First-principles data

| crystal | case | method | remark | thermochemical threshold E_th(0 K) [eV] |
|---|---|---|---|---|
| gas-phase ion-pair dissociation e⁻ + CF₃CF=CHF → CHFCFCF₂⁺ + F⁻ + e⁻ | parent molecule: (Z)-1,2,3,3,3-pentafluoropropene | CCSD(T)//ωB97X-D3(BJ) | not checked against measurements | 9.74 |
| gas-phase dissociative electron attachment e⁻ + SnMe(CF3) → SnMe + CF3⁻ | - | CCSD(T)//ωB97X-D3(BJ) | not checked against measurements | 0.74 |
| the gas-phase dissociative ionization e⁻ + PtCl(CO) → PtCl + CO⁺ + 2 e⁻ | - | PBE0-D3(BJ)//ωB97X-D3(BJ) | not checked against measurements | 16.81 |
| gas-phase dissociative ionization e⁻ + MnMe(CO)4 → Mn(CO)4 + CH3⁺ + 2 e⁻ | - | ωB97M-V//ωB97X-D3(BJ) | not checked against measurements; a ground state's spin is unsure | 12.08 |
| gas-phase dissociative electron attachment e⁻ + InMe(nBu) → In(nBu) + CH3⁻ | - | CCSD(T)//ωB97X-D3(BJ) | not checked against measurements | 1.03 |
| the gas-phase dissociative electron attachment e⁻ + HfCl4(NMe3) → HfCl3(NMe3)⁻ + Cl | - | r2SCAN-D4//ωB97X-D3(BJ) | not checked against measurements | 4.62 |
| gas-phase negative ion formation via e⁻ + NiHCl → NiH + Cl⁻ | - | r2SCAN-D4//ωB97X-D3(BJ) | not checked against measurements | 0.13 |
| gas-phase ion-pair formation e⁻ + Ru(chd)(CO) → Ru(chd)⁻ + CO⁺ + e⁻ | chd: 1,3-cyclohexadiene | ωB97M-V//ωB97X-D3(BJ) | not checked against measurements | 16.05 |